Simulation summary

Formula  Space group  Case  Theory  Result
BeTlCl₃ (beryllium thallium chloride)  C2/m  (110) facet, thickness t = 20.4 Å  vdW-DF2  ionization potential (IP) 7.28 eV
intermetallic Ca₂AgAl₇  P4̄m2  Ag-site Li, 1 of 4 replaced  HSE06  energy of substitution 0.23 eV